First-principles data

formula  theory  remark  result
Ag diffusion along the Σ3(111)[11̄0] symmetric tilt GB in bcc Mo  r²SCAN  this method missed its lab check  activation energy including any defect formation (along [1-10]) 2.35 eV; activation energy including any defect formation (along [11-2]) 2.35 eV; activation energy in the easiest direction minus the bulk's -1.61 eV; activation energy in the easiest direction minus the bulk's, plus the segregation energy -2.92 eV
N diffusion along the symmetric tilt grain boundary of hcp Ru with boundary plane (202̄1) and tilt axis [12̄10]  RPBE  the same calculation in r2SCAN missed its lab check  activation energy including any defect formation (along [1-210]) 0.84 eV; activation energy including any defect formation (along [10-1-4]) 2.01 eV; activation energy in the easiest direction minus the bulk's -0.04 eV; activation energy in the easiest direction minus the bulk's, plus the segregation energy -1.20 eV
S diffusion within the Σ5 symmetric tilt grain boundary with (210) boundary plane and [001] tilt axis in fcc Rh  RPBE  the same calculation in r2SCAN missed its lab check  activation energy including any defect formation (along [001]) 1.04 eV; activation energy including any defect formation (along [1-20]) 1.36 eV; activation energy in the easiest direction minus the bulk's -1.04 eV; activation energy in the easiest direction minus the bulk's, plus the segregation energy -2.69 eV
C diffusion within the Σ5 symmetric tilt grain boundary with (210) boundary plane and [001] tilt axis in fcc Ir  GGA-PBEsol  the same calculation in r2SCAN missed its lab check  activation energy including any defect formation (along [001]) 1.04 eV; activation energy including any defect formation (along [1-20]) 1.46 eV; activation energy in the easiest direction minus the bulk's -0.70 eV; activation energy in the easiest direction minus the bulk's, plus the segregation energy -2.41 eV
O diffusion along the Σ19 (116)[1-10] symmetric tilt grain boundary in bcc W  r²SCAN  this method missed its lab check  activation energy including any defect formation (along [1-10]) 1.12 eV; activation energy including any defect formation (along [33-1]) 3.54 eV; activation energy in the easiest direction minus the bulk's 0.95 eV; activation energy in the easiest direction minus the bulk's, plus the segregation energy -2.66 eV